Calculated properties

Task: estimate the ωB97M-V//ωB97X-D3(BJ) result for the gas-phase silylation Ir(EtCp)(CO)2 + SiH4 → Ir(SiH3)(CO)2 + EtCpH (EtCpH: 1-ethylcyclopentadiene) (remark: not checked against measurements).
Answer: enthalpy of the singlet transition state for step 2 of 2 relative to the separated reactants at 298 K 120.9 kJ/mol

Task: estimate the GGA-PBEsol result for the band of the rock of CH2 bonded to C and Ru (mixed with the skeletal bend at CH bonded to two C, Pt and Ru; Ru-C stretch of CH bonded to two C, Pt and Ru; the lower in wavenumber of 2 such; one mode per cell) at the reacting site after the step Pt(MeCp)Me3 → C9H15Pt* + H* (Pt(MeCp)Me3 dissociates at a C-H bond of the ring's methyl) on pristine Ru(0001) slab (lateral cell size 1.0 nm²) (remark: not checked against measurements; the product may have lower forms).
Answer: IR intensity per cell from the dynamic dipole normal to the surface 0.0 km/mol

Q: What does LC-ωPBE-D3(BJ)/SMD//B3LYP-D4 with no outer waters give for the aqueous conversion of [Hf(H2PO4)2(H2O)6]²⁺ (dodecahedral, singlet, ligand bound by 2 phosphoryl O, protonated at phosphoryl O ×4) to [Hf(H2PO4)2(H2O)5]²⁺ (square antiprismatic, singlet, ligand bound by 3 phosphoryl O, protonated at phosphoryl O ×4) (balanced by liquid water; ligand, in any protonation state: phosphate) (remark: not checked against measurements)?
A: The Gibbs energy change under standard-state conditions at 25 °C is 0.3 kJ/mol.

Task: estimate the r²SCAN result for a substitutional niobium impurity at the nickel site (Nb(Ni)) in NiSi (nickel monosilicide) in Pnma.
Answer: net Bader charge of niobium 0.86 e, magnetic moment on the Nb atom 0 Bohr magnetons, trace of the relaxation volume tensor 11.6 Å^3, closest Nb-Si contact 2.42 Å and closest Nb-Ni contact 2.66 Å

Task: estimate the HSE06 on r²SCAN geometries result for an O atom (bonded to 1 In and 2 Ga; 2.64 Å from the defect) at an O vacancy with one H 2.8 Å away (charge -1; as H on metal; the missing O was bonded to 3 Ga; the metals nearest to the vacant site are Ga at 1.5 Å, Ga at 1.7 Å, Ga at 2.2 Å, Ga at 3.2 Å and Ga at 3.3 Å) in amorphous In-Ga oxide (In:Ga = 1:5) (remark: such values missed their lab check; a learned potential made the glass; metals trap two of the electrons, and in HSE06 such forms are almost never as stable as charge +1).
Answer: ¹⁷O quadrupolar coupling constant C_Q 4.99 MHz

Task: estimate the HSE06 on r²SCAN geometries result for an O atom (bonded to 2 In and 1 Ga; 3.25 Å from the defect) at an O vacancy (charge +2; the missing O was bonded to 3 In; nearest metals In at 2.3 Å, In at 2.6 Å, Ga at 2.9 Å, In at 3.3 Å and Ga at 3.4 Å) in amorphous indium gallium oxide with an atomic In:Ga ratio of 2:1 (remark: such values missed their lab check; a learned potential made the glass; the sign means little, as η is near 1).
Answer: ¹⁷O quadrupolar coupling constant C_Q 5.38 MHz

Q: What does r²SCAN give for an In atom (bonded to 5 O; 3.69 Å from the defect) at an O vacancy holding two H (charge 0; as two H on metals; the missing O was bonded to 4 In; nearest metals In at 1.9 Å, In at 2.1 Å, In at 2.4 Å, In at 2.6 Å and In at 3.4 Å) in amorphous In-Zn oxide (In:Zn = 2:1) (remark: not checked against measurements; a learned potential made the glass; with the core hole its sign may differ)?
A: The In 1s XPS binding energy shift (initial-state approximation) referenced to the mean of all In sites in the defect-free film is -0.12 eV and the In 1s binding energy shift in the initial-state approximation, relative to the same atom without the defect is 0.05 eV.

Q: What does rev-vdW-DF2 give for Si/Ti-terminated TiSi(210) with one Si atom 3.4 Å below the surface replaced by Ru (b < c < a setting)?
A: The Ru z-coordinate relative to the top atoms of the clean slab (positive towards vacuum) is -3.37 Å, the Ru displacement from the ideal lattice site is 0.14 Å, the d_min(Ru–Si) is 2.43 Å, the d_min(Ru–Ti) is 2.47 Å, the Bader charge of the ruthenium atom is -1.58 e and the maximum relaxation distance of any host atom is 0.11 Å.

Task: estimate the r²SCAN + T-matrix and Boltzmann transport result for interstitial zinc (Znᵢ) in InAs (indium arsenide) (q = +2, without phonon-carrier scattering) (remark: this method missed its lab check on dopants that give free carriers; the defect's scattering is probably a little low; the host's gap nearly or wholly closes in this functional).
Answer: defect concentration giving Δκ_L/κ_L,0 = −10% at 300 K 1.1e+19 per cm³ and defect concentration giving Δκ_L/κ_L,0 = −50% at 300 K 2e+20 per cm³

Task: estimate the r²SCAN+rVV10 result for the etch step (*NH)SiF2(CH3) + HF(g) → *NH2 + SiF3(CH3)(g) (HF breaking the last Si-N back bond) on OH-terminated SiO₂(101) (α-cristobalite, single silanols, 4.9 OH nm⁻²) (periodic slab with a lateral area of 1.63 nm²).
Answer: vacuum-aligned HOMO level of the starting slab -7.23 eV, lowest unoccupied level of the slab relative to the vacuum level before reaction -1.21 eV, highest occupied orbital energy ε_HOMO of the slab relative to E_vac (post-step, any volatile product removed) -6.67 eV and lowest unoccupied energy level of the slab relative to vacuum after the reaction step and removal of any gaseous product -1.34 eV

Q: What does harmonic transition-state theory on rev-vdW-DF2 give for the reaction Sc(Me-amd)3* → Sc(CH3NC(CH3)NCH2)(Me-amd)2* + H* on Al/Sc-terminated Al3Sc(111) precovered with 6.9 H per nm² (2.03 nm² cell, Me-amd: N,N'-dimethylacetamidinate) (remark: this method missed its lab check on clean surfaces' barriers; the layer rearranges into a higher form than its reference, and a lower one may exist; the search may have missed a lower arrangement of the layer; may be too fast, as any rise to the separated fragments isn't counted)?
A: The 200 °C forward rate constant, log10(k/s⁻¹) is 2.7, the 300 °C forward rate constant, log10(k/s⁻¹) is 4.6, the 400 °C forward rate constant, log10(k/s⁻¹) is 5.9 and the log10 of the reactive uptake coefficient at 300 °C, excluding site blocking by the layer is -1.9.

Q: What does HSE06 + transition-state theory with a kT/h prefactor give for an N vacancy near the interface of pseudomorphic Al0.25Ga0.75N on GaN(0001) (6.2 Å into the GaN from interface 2, the N face, (000-1), of GaN against Al0.25Ga0.75N, total charge +2, reaction: H in the N vacancy → the vacancy + H on a nearby anion) (remark: one path at one site in one model; the products have a lower arrangement; not checked against measurements)?
A: The common logarithm of the zero-point-corrected back-reaction rate in s⁻¹ at 125 °C is 3.4 and the common logarithm of the zero-point-corrected back-reaction rate in s⁻¹ at 400 °C is 7.5.

Q: What does r²SCAN give for an O atom (bonded to 2 In and 1 Zn; 3.59 Å from the defect) at an O vacancy (charge 0; the missing O was bonded to 1 In and 2 Zn; nearest metals Zn at 1.7 Å, In at 1.8 Å, Zn at 2.3 Å, Zn at 3.4 Å and Zn at 3.5 Å) in amorphous In-Zn oxide (In:Zn = 1:1) (remark: not checked against measurements; a learned potential made the glass; the structure isn't a minimum in HSE06; with the core hole its sign may differ)?
A: The O 1s XPS binding energy shift (initial-state approximation) referenced to the mean of all O sites in the defect-free film is -0.39 eV and the O 1s binding energy shift in the initial-state approximation, relative to the same atom without the defect is -0.16 eV.

Task: estimate the HISS result for oxygen vacancy near the SiO₂/Si(001) interface (0.1 Å into the Si from interface 1, total charge 0, reaction: Si-Si + HCl → Si-Cl + H-Si) (remark: one path at one site in one model; not checked against measurements).
Answer: initial-state energy on the reaction path, measured from the bare neutral site and isolated HCl 0.05 eV, TS energy referenced to the separated reactants, neutral site and gas-phase HCl 1.37 eV and energy of the final state with respect to the neutral site plus free HCl 0.30 eV

Q: What does r²SCAN+rVV10 + harmonic transition-state theory on rescaled rev-vdW-DF2 geometries and vibrations give for inward diffusion of Si at the Rh(110) surface (1.6 Si atoms/nm², from its most stable site on the surface to that 2.15 to 4.3 Å deep) (remark: not checked against measurements; a whole plane shifted sideways, so it may depend on the slab's size; the saddle leads to a state with a displaced host atom)?
A: The rate constant at 200 °C expressed as log₁₀(k/s⁻¹) is -32.2, the rate constant at 300 °C expressed as log₁₀(k/s⁻¹) is -24.4 and the rate constant at 400 °C expressed as log₁₀(k/s⁻¹) is -19.0.

Q: What does r²SCAN give for Co on O's site in IrO2 in P42/mnm?
A: The net Bader charge of cobalt is 0.81 e, the magnetic moment on the Co atom is 2.01 Bohr magnetons, the trace of the relaxation volume tensor is 6.3 Å^3, the closest Co-O contact is 1.99 Å and the closest Co-Ir contact is 2.27 Å.

Q: What does r²SCAN+rVV10 with PBEsol's Born charges and ε∞ give for perovskite SrZrO3 with 1 Bi for Sr and 1 Na for Sr in 8 formula units (lowest arrangement found, stress-free, space group P1, pseudocubic axes a ≤ b ≤ c, single domain at 0 K and fixed strain) (remark: this method missed its lab check; functionals give different space groups; the cell is polar, so this may be a frozen ferroelectric's response; its force constants are noisier than usual)?
A: The ⟨ε_s⟩ is 43.8, the ε_a(0) is 39.1, the b-axis static k value is 50.6 and the c-axis static κ is 41.5.

Task: estimate the r²SCAN+rVV10 result for a lone indium adatom on monolayer WSe₂ (remark: this method missed its lab check on barriers).
Answer: lowest-barrier direction's hop activation energy 0.105 eV

Task: estimate the ωB97M-V//r²SCAN+rVV10 result for the reaction Cu* + Cl* + dmpe(g) → Cu vacancy + CuCl(dmpe)(g) (dmpe = 1,2-bis(dimethylphosphino)ethane) at a top Cu atom (originally bonded to 3 Cl) on CuCl(110) surface (lateral cell area of 1.60 nm²) (remark: not checked against measurements; the whole slab distorted, so it may not be the real surface).
Answer: overall reaction energy, normalised to the number of atoms removed 0.30 eV

Q: What does r²SCAN give for a Zn atom (bonded to 4 O at 1.93 to 2.13 Å) in amorphous multicomponent oxide with In, Ga and Zn cations in a mole ratio of 1:1:4 (defect-free, melt-quenched sample 6) (remark: such values missed their lab check; a learned potential made the glass)?
A: The C_Q(⁶⁷Zn) is 28.8 MHz and the EFG tensor asymmetry is 0.26.

Task: estimate the HSE result for O on N's site with added H near the interface of Al2O3 on GaN(0001) (4.1 Å into the GaN from interface 1, the Ga face, (0001), of GaN against Al2O3) (remark: one site in one model; the passivant doesn't stay bonded at the defect; its depth differs with its charge).
Answer: total spin magnetic moment (q = +2) 0.00 Bohr magnetons

Q: What does optB88-vdW//rev-vdW-DF2 give for Al(N(CH₃)₂)2(Cp)(a) → Al(N(CH₃)₂)2(a) + Cp(a) on aluminum-terminated NiAl(100) (remark: the same calculation in rev-vdW-DF2 missed its lab check)?
A: The energy of the activated complex relative to the reactant in the gas phase is -3.29 eV.

Q: What does HSE06 on r²SCAN geometries give for an extra Y atom in amorphous SiOₓ with x = 1.5 (defect charge 0, energetically preferred site of each cell, arithmetic mean over cells) (remark: not checked against measurements; the glass is a bond-switching model)?
A: The insertion energy relative to an isolated Y atom is -3.28 eV.

Task: estimate the r²SCAN+rVV10 with HSE06 band edges result for Co on As's site in monoclinic As2Se3 in P21/c (on the 4e site with 3 Se neighbours at a mean 2.42 Å, with chemical potentials relative to the elements of 0 eV for Co and 0 eV for As) (remark: the defect may not keep this charge in a larger cell; not checked against measurements).
Answer: charge-state +3 formation energy (E_F at the VB maximum) 1.25 eV and charge-state +2 formation energy (E_F at the VB maximum) 0.72 eV

Task: estimate the r²SCAN ΔSCF on HSE06+D3(BJ) geometries result for a Si atom (bonded to 3 O at 1.61 to 1.66 Å and 1 Si at 2.35 Å; 1.3 Å from the defect's centre; 2.0 Å into the amorphous SiO2 from the interface) at an O vacancy (charge 0; 1.8 Å into the amorphous SiO2 from the interface) in a stack of amorphous SiO2 on monolayer MoS2 (remark: atoms' shifts narrowly missed their lab check; one small model of the interface; the frozen core made Si's shifts 12% too large in test molecules).
Answer: Si 2p core-level shift (CLS) referenced to the same atom in the defect-free cell -0.86 eV

Task: estimate the LDA on r²SCAN+rVV10 geometries result for an orthorhombic (Pca2_1) ZrO₂(001) ferroelectric capacitor with Ti-terminated TiN(111) electrodes at zero bias (8 cation planes thick, rock-salt TiN strained to fit the film, abrupt single-domain model, polarization counted from cubic fluorite, with 1/2 N added for each outermost cation at its top interface, polarized toward the top interface) (remark: not checked against measurements; a band edge is near the Fermi level in r2SCAN+rVV10, so carriers may spill into the film in the reference capacitor; electrons in the film probably pin an interface's barrier in the reference capacitor).
Answer: change in electron barrier height at the top interface relative to the stoichiometric interface 0.14 eV

Task: estimate the GGA-PBEsol result for a SnS-type SnSiSSe monolayer with Si and S on top and Sn and Se on the bottom (relaxed from a polar initial structure) (remark: not checked against measurements; the polarization's branch is taken from another method; another form is lower than the polar one).
Answer: in-plane 2D polarization 477 pC/m and effective charge from the dipole moment per metal atom divided by its polar displacement 4.3 e

Task: estimate the LAK on r²SCAN geometries result for an O atom (bonded to 2 Ga and 1 Zn; 3.35 Å from the defect) at interstitial H (charge -1; as H on metal; nearest metals Zn at 1.7 Å, Ga at 2.0 Å, In at 2.2 Å, In at 2.3 Å and Zn at 2.9 Å) in amorphous multicomponent oxide with In, Ga and Zn cations in a mole ratio of 2:3:1 (remark: such values missed their lab check; a learned potential made the glass; usually not the lowest form at this charge).
Answer: ¹⁷O quadrupolar coupling constant C_Q 4.30 MHz

Q: What does HSE give for interstitial lithium (Liᵢ) in tetragonal barium titanate (remark: the perfect host is probably unstable at 0 K)?
A: The nearest-neighbor Li-O distance (charge state +1) is 1.91 Å.

Q: What does r²SCAN ΔSCF on r²SCAN+rVV10 geometries give for an O atom (in CH2O; bonded to C, and to 2 Ta of the surface) of the adsorbed product of the step OMe* → H2C=O* + H* (earlier: OMe is adsorbed alone) on pristine tantalum (110) substrate (adsorbed at a surface density of 0.81 × 10¹⁴ per cm²) (remark: not checked against measurements; the product may have lower forms)?
A: The core-level O 1s binding-energy shift (relative to O bonded to H and C in gaseous MeOH, after adding the adsorbate-free surface's work function) is -2.73 eV, the initial-state part of the O 1s shift (relative to O bonded to H and C in gaseous MeOH, after adding the adsorbate-free surface's work function) is 2.10 eV and the final-state (screening) part of the O 1s shift (relative to O bonded to H and C in gaseous MeOH, after adding the adsorbate-free surface's work function) is -4.83 eV.

Task: estimate the DD-RSH-CAM result for Ba on Al's site in Al7BN8 in Cm (an ordered alloy, on the 4b site with 4 N neighbours at a mean 1.90 Å) (remark: a lower state may be missing; this method missed its lab check).
Answer: most positive stable charge 3 e and lowest stable charge state -1 e

Task: estimate the harmonic transition-state theory on optB88-vdW//rev-vdW-DF2 result for the reaction SiH2Cl2* → SiHCl2* + H* on Si-terminated IrSi(011) (axes b < a < c) precovered with 4.4 PF3 per nm² (1.57 nm² cell) (remark: the same calculation in rev-vdW-DF2 missed its lab check on clean surfaces' barriers).
Answer: 200 °C forward rate constant, log10(k/s⁻¹) 4.0, 300 °C forward rate constant, log10(k/s⁻¹) 5.2, 400 °C forward rate constant, log10(k/s⁻¹) 6.1, log10 of the reverse rate coefficient in s⁻¹ per surface site at 300 °C, for unit coverages of the reacting species 7.2 and log10 of the reactive uptake coefficient at 300 °C, excluding site blocking by the layer -6.9